Computed values

formula & symmetry & theory & modulus of elasticity in shear [GPa] & elastic modulus (E) [GPa] \\
\hline
Co$_{8}$Ge & I4/mmm & r2SCAN & 85 & 223 \\
TlPr$_{3}$O$_{6}$ & Cmc2$_{1}$ & r2SCAN & 49 & 130 \\
Sc$_{4}$Zn & I4/mmm & PBEsol & 33 & 84 \\
Ag3InGa2Se6 & I-4 & r²SCAN+rVV10 & 14 & 38 \\